Calculated properties

| compound | theory | remark | log10 of the p-type carrier density in 1/cm³ | EA − EV [eV] | log₁₀ of the concentration of compensating charges in cm⁻³ | supersaturation (μ − μ_sat) [eV] |
|---|---|---|---|---|---|---|
| 4H-SiC, doped with 10^20.25 cm⁻³ Al, grown at 1700 °C with anion share 1 and 10^−1 bar of hydrogen, annealed at 1200 °C | r2SCAN | hydrogen from H2 or its compound with the anion, whichever gives it the lower chemical potential | 19.90 | 0.160 | 15.83 | 0.0660 |